DFT results

fluorinated α-Al2O3(0001), with 10.2 F per nm², top Al atom (originally bonded to 3 F and 3 O) carrying 3 SCH3 (the surface has 3 F fewer), in a rebuilt form of the surface, 1.37 nm² cell
functional: r2SCAN+rVV10
remark: a state may be metastable; the surface has many rebuilt forms, and lower ones may exist
Bader charge of the Al atom: 2.48 e
total Bader charge of the ligands: -2.25 e
outward displacement of the Al atom: 0.15 Å
length of the Al atom's shortest bond to the surface: 1.88 Å
number of the Al atom's remaining bonds to the surface: 3